Simulation summary

crystal & space group & system & method & remark & result \\
\hline
ZrBr₂I₂ & P1̄, triclinic & Ta incorporated on the Zr sublattice, 1 in 6 & HSE06+D3(BJ) & doubtful & computed maximum bandgap in the neighbourhood of the Fermi energy 1.456 eV \\
NbV5IrAu & Pmm2 & - & DFT-PBEsol & - & isotropic aggregate VP 5.806 km s⁻¹; S-wave velocity of the polycrystalline material 3.064 km s⁻¹; θD^el 421.5 K \\
Hf₃Zr₃GaBi₂ & P6̄2m, hexagonal & - & AM05 & - & DOS within ~0.4 eV of EF 0.425 states/eV per atom \\
Sc₂Zn₃Si & Fmmm, orthorhombic & neutral vacancy on the Si sublattice, 36-atom cell, from the pure elements & PET-OMat-S (machine-learned potential) & - & ΔEf 2.1 eV \\
RhCoCu₂Al₆ (112̄0) surface & P3m1, trigonal & 8.1 Å film & vdW-DF3-opt2 & - & workfunction 4.8 eV \\
CaPt2GeSi & P4/nmm & neutral Pt interstitial, 30-atom cell, from the pure elements & DFT-r2SCAN & - & ΔEf 0.9 eV \\
Nb₃WAl₂C₂ & P3m1, trigonal & B incorporated on the C sublattice (next to 6 Nb), 1 in 8 & DFT-r2SCAN & - & unit cell dimension a 3.094 Å; unit cell dimension c 13.78 Å; doped-site bond distance d_avg, averaged over the 6 nearest neighbours 2.207 Å; relative change in volume per atom 0.553 % \\
BaPdP & P63/mmc & - & DFT-HSE06 & - & computed Eg 0.0 eV \\
Y2Au2Zn3 & C2/m & - & DFT-r2SCAN & - & average distance from Zn to its 5 nearest neighbors 2.678 Å \\
PbCd₃S₄ & Cm, monoclinic & - & PET-OMAD-S (machine-learned potential) & - & isotropic shear modulus μ (Hill approximation) 12.65 GPa; isotropic Young's modulus in the Voigt–Reuss–Hill (VRH) scheme 34.19 GPa; Voigt-Reuss-Hill Poisson ratio ν_VRH 0.352; isotropic aggregate VP 3.162 km s⁻¹; S-wave velocity of the polycrystalline material 1.513 km s⁻¹; θD^el 172.6 K \\
Ta₂NbIn₂S₆ & C2, monoclinic & neutral S interstitial, 33-atom cell & optB88-vdW & - & DOS within ~0.4 eV of EF 0.285 states/eV per atom \\
BaY2NiO5 & Immm & (100) surface, 3.7 Å film & DFT-HSE06 & not the ground state & net spin moment 0.2 μB per atom \\
Hf2TaC2N & P3m1 & (11-20) surface, 9.6 Å film & HSE12s & - & workfunction 3.3 eV \\
Ni₄Ag₃In₃ & P3̄m1, trigonal & neutral In on the Ag site (11-fold site), 30-atom cell & v2-sregTM & - & DOS within ~0.4 eV of EF 0.576 states/eV per atom \\
TaSn₃S₄Se₄ & Pm, monoclinic & Te incorporated on the Se sublattice (site 1 of 3), 1 in 8 & r2SCAN+D3(BJ)+SOC & - & DOS within ~0.4 eV of EF 0.231 states/eV per atom \\
Cd₄HgSeTe₄ (0 1 0) surface & Cm, monoclinic & 4.5 Å film & DFT-r2SCAN & - & VBM depth below vacuum 5.6 eV \\
Mg₃Y₃PtSi₂ & P6̄2m, hexagonal & neutral Pt on the Mg site, 27-atom cell, from the pure elements & OFR2 & doubtful: it includes the strain energy of another functional's geometry & ΔEf -0.7 eV \\
Y₃Ni₈Ag & Cm, monoclinic & neutral vacancy on the Y sublattice (next to 1 Ag, 12 Ni and 3 Y), 36-atom cell, from the pure elements & r2SCAN+rVV10 & - & ΔEf 2.4 eV \\
V₆CuP & P3, trigonal & - & DFT-r2SCAN & - & DOS within ~0.4 eV of EF 1.055 states/eV per atom \\
Sc₂IrInO₈ & Cmmm, orthorhombic & neutral Ir on the Sc site, 24-atom cell, from the pure elements & DFT-r2SCAN & - & ΔEf 6.3 eV \\
Sc₂MnAlC & C2/m, monoclinic & - & DFT-r2SCAN & - & atomic volume 15 A^3/atom \\
TiV₃Pd₈ & C2/m, monoclinic & - & SevenNet-0 (machine-learned potential) & - & isotropic shear modulus μ (Hill approximation) 37.08 GPa; isotropic Young's modulus in the Voigt–Reuss–Hill (VRH) scheme 103.6 GPa; highest phonon frequency at q = 0 for the cell used in the calculation 206.4 1/cm; ΔH_mix relative to VPd₂ (Immm) and TiPd₂ (Immm) -17.36 meV per atom; Voigt-Reuss-Hill Poisson ratio ν_VRH 0.397; isotropic aggregate VP 4.711 km s⁻¹ \\
Ga₂PBi & I4̄2d, tetragonal & neutral vacancy on the P sublattice, 32-atom cell, from the pure elements & DFT-HSE06 & doubtful: it includes the strain energy of another functional's geometry & ΔEf 3.3 eV \\
Rb3O4F & I4/mmm & (100) surface, 10.1 Å film & HSE12s & - & workfunction 4.1 eV \\
Mg3CdO4 & Cmmm & In substituting for Cd, 1 in 4 & MS0 & doubtful: it includes the strain energy of another functional's geometry & ΔE_sub 0.9 eV \\
NiAuAgIn₂ (112̄0) surface & P3m1, trigonal & 4.4 Å film & DFT-HSE06 & - & workfunction 4.3 eV \\
NiAu₂ (1 1 0) surface & I4/mmm, tetragonal & 4.0 Å film & DFT-HSE06 & doubtful & workfunction 5.0 eV \\
Be₂Ge₂PSb₂As & P1, triclinic & - & DFT-HSE06 & - & atomic volume 22 A^3/atom \\
TiW₂NbO₈ (1 0 0) surface & Cmmm, orthorhombic & 10.1 Å film & DFT-PBEsol & - & workfunction 4.2 eV \\
FeRhPdZn (1 1 0) surface & F4̄3m, cubic & 8.4 Å film & DFT-r2SCAN & - & mean distance to the closest neighbouring atom 2.551 Å; separation of the film's two opposite outermost atomic planes 6.659 Å; shortest interatomic distance 2.495 Å \\
MgY₄In₃ & - & thin film exposing the (100) face, about 10 Å thick ({110} on the underlying cubic axes), with Hg for the outermost In & DFT-PBEsol & - & DOS within ~0.2 eV of EF 0.948 states/eV per atom \\
In₂AlSb₃ & P1, triclinic & Si incorporated on the Sb sublattice (next to 3 Al, 1 In and 2 Sb), 1 in 18 & WC & - & DOS within ~0.4 eV of EF 0.388 states/eV per atom \\